DFT results

LaCo2Al3 [Cmcm] was studied in DFT (r2SCAN), where its magnitude of e²qQ/h at the Co site equals 17.8 MHz and its highest NQR transition frequency for Co equals 3.58 MHz. Within DFT (r2SCAN), CaCm2S4 [I-42d] is found to have an ab-plane effective electron mass of 0.99 m_e and an effective electron mass in the c direction of 1.2 m_e. VHfSc2O6 [R3] was studied in r2SCAN+U shifted to the HSE06 gap, where its energy at which direct absorption first reaches 1 per micrometre equals 3.05 eV, its calculated blueshift of the absorption onset from the bandgap equals 0.12 eV, its energy at which direct absorption first reaches 10 per micrometre equals 3.13 eV, its α at 589 nm (direct transitions only) equals 0.00 per μm and its η_max of an ideal 0.5 μm thick solar cell (direct transitions only) equals 3.8 %. Within DFT (r2SCAN), AuInS2 [P63/mmc] is found to have an average net Bader charge per Au atom of 0.18 e, an average net Bader charge per In atom of 1.45 e and an average net Bader charge per S atom of -0.81 e. CsAgCu2I4 [I222] was studied in hybrid DFT (HSE06), where its calculated band-gap energy equals 3.60 eV. Within DFT (r2SCAN), Ga2Pd2MgSc [P-3m1] is found to have a real part of the dielectric function at 633 nm of -8.2 and an imaginary part of the dielectric constant at a wavelength of 633 nm of 12. Within r2SCAN+rVV10, TlK3S3 [C2/m] is found to have a Bader volume averaged over K sites of 22.5 Å3, a Bader volume averaged over Tl sites of 24.2 Å3 and a Bader volume averaged over S sites of 39.6 Å3. Ac2YRb3O6 [C2/m] was studied in DFT (r2SCAN), where its bandgap (r2SCAN, SOC not included) equals 3.65 eV. α-beryllium sulphate was studied in DFT (r2SCAN), where its hole eff. mass (ab plane) equals 9.6 m_e and its effective mass of holes in the c direction equals 8.8 m_e. Al7Ni5Sc [Imm2] was studied in DFT (r2SCAN), where its ρλ figure of merit along the worst transport axis equals 33.5 ×10⁻¹⁶ Ω m². Within DFT (r2SCAN), Ba3PtO6 [C2/m] (remark: elastically unstable) is found to have a stiffness coefficient c11 of 154 GPa, a stiffness coefficient c12 of 61.1 GPa, a stiffness coefficient c13 of 81.8 GPa, a stiffness coefficient c22 of 130 GPa, a stiffness coefficient c23 of 83.2 GPa and a stiffness coefficient c33 of 120 GPa. Within DFT (r2SCAN), ZrAu2Zn [Pmmn] is found to have a real part of the dielectric function at 633 nm of -2.7 and an imaginary part of the dielectric constant at a wavelength of 633 nm of 16. Pd3Sc2Ca [P4/mmm] was studied in DFT (r2SCAN), where its magnitude of e²qQ/h at the Sc site equals 4.24 MHz and its highest NQR transition frequency for Sc equals 0.909 MHz. Within DFT (r2SCAN), InZnPd2 [P4/mmm] is found to have a nearest-neighbour Pd–Zn distance of 2.65 angstrom and a nearest-neighbour Pd–In distance of 2.83 angstrom. Within DFT (r2SCAN), K3CsSb2O5 [Cm] is found to have a Bader volume averaged over Cs sites of 35.7 Å3, a Bader volume averaged over K sites of 21.0 Å3, a Bader volume averaged over Sb sites of 28.1 Å3 and a Bader volume averaged over O sites of 19.1 Å3. Within DFT (r2SCAN), TlSc3(BO3)4 [R32] is found to have an energy above the ground-state hull of 21 meV atom⁻¹, a cohesive energy per atom of 6.51 eV/atom, a ρ_calc of 4.42 g/cc and a formation enthalpy with spin-orbit coupling of -2.853 eV/atom. Within DFT (r2SCAN), Co2MgLa [Amm2] is found to have an average volume per atom of 20.1 A^3/atom. Within DFT (r2SCAN), Al2Ga9In3 [Immm] is found to have a ρλ figure of merit along the worst transport axis of 14.0 ×10⁻¹⁶ Ω m². TiSc2CoO6 [R3] was studied in r2SCAN+U, where its ab-plane effective electron mass equals 5.0 m_e and its effective electron mass in the c direction equals 25 m_e. Rb2CeBr6 [P21/c] was studied in hybrid DFT (HSE06), where its calculated band-gap energy equals 2.70 eV. GaNi2Mg2 [Immm] was studied in DFT (r2SCAN), where its real part of the dielectric function at 633 nm equals -2.6 and its imaginary part of the dielectric constant at a wavelength of 633 nm equals 16. Within DFT (r2SCAN), Co2Ni [C2/m] is found to have a site-projected magnetic moment of Ni of 0.81 Bohr magnetons. Rh6LaGeSb3 [P-6m2] was studied in DFT (r2SCAN), where its magnitude of e²qQ/h at the Ge site equals 4.61 MHz, its highest NQR transition frequency for Ge equals 0.768 MHz, its V_zz(Sb) equals 10.7 ×10²¹ V/m², its electric field gradient asymmetry η at the antimony nucleus equals 0.54, its magnitude of e²qQ/h at the Sb site equals 141 MHz and its highest NQR transition frequency for Sb equals 40.1 MHz. ErTl2Br5 [C2/c] was studied in r2SCAN+rVV10, where its average volume per atom equals 33.1 A^3/atom.